Computed values

According to DFT (PBEsol), Ba1 Eu1 O5 Ti2 (I4mm) has a magnetic moment of 0.75 μB/atom.

At the HISS level, the neutral Te vacancy (VTe) (next to 1 Hf and 2 Nb) in a sheet of Hf2 Nb1 Te6 (supercell size: 27 atoms) shows a density of states within about 0.4 eV of the Fermi level of 0.255 states/eV per atom.

At the DFT (r2SCAN) level, the (001) facet of Nb (niobium metal) (Cccm) (4.8 Å slab) shows a computed band gap of 0.00 eV. In the lab, bulk Nb (Im-3m) shows a band gap of 0 eV (a metal, no gap).

At the DFT (PBEsol) level, an orthorhombic LuFeO3(001) slab (10.1 Å slab) shows a density of states within about 0.2 eV of the Fermi level of 0.441 states/eV per atom, a spin polarisation near the Fermi level of -99.90 % and a largest spin moment on one atom of 3.486 μB.

According to DFT (PBEsol), an Al1 Mn1 Pt1 Rh1(110) slab (F-43m) (4.3 Å slab) has a mean distance to the nearest neighbour of 2.560 Å, a distance between the film's outermost nuclei of 2.393 Å and a shortest distance between two atoms of 2.544 Å.

According to PET-OMAD-S (machine-learned potential), the neutral Ti vacancy (VTi) (site 2 of 4) in C4 Mo1 Si1 Ti2 (P3m1) (48-atom supercell, elemental reference states) (remark: doubtful: the cell isn't fully relaxed) has a formation energy of 6.54 eV.

According to r2SCAN+SOC, an Ag atom occupying a Sn lattice site (AgSn) in Cu3Au-type Pt3Sn (1 in every 8 substituted) has a substitution energy of 1.32 eV.

According to hybrid DFT (HSE06), O substituting for C (site 1 of 2) in TaNb2CN2 (P3m1) (1 in 8) has a substitution energy of -2.15 eV.

According to BEEF-vdW, Cu1 Li1 Mg1 S1 Si1 Te3 (P1) (remark: doubtful) has an electron effective mass of 0.22 m_e.

According to WC, Ca1 N4 Si2 Zn1 (I-4) has an electron effective mass of 0.33 m_e.

According to DFT (r2SCAN), Nb1 Zn6 Zr1 (P4/mmm) has a lattice constant a of 3.970 Å and a lattice constant c of 7.926 Å.

According to v2-sregTM, Ca1 La4 N4 (I4/m) has a density of states within about 0.2 eV of the Fermi level of 0.563 states/eV per atom.